Crystal	Case	Theory	Remark	Shortest nonbonded distance from H of the adsorbed species to Ir of the substrate surface [Å]	Largest Δr(H–H) upon adsorption [Å]
Ir(111) with adsorbed H₂ and no other surface species or termination layer	molecularly adsorbed at 0.98 per nm²	r²SCAN+rVV10	at best metastable, as a reacted form is lower in r2SCAN+rVV10	2.92	0.005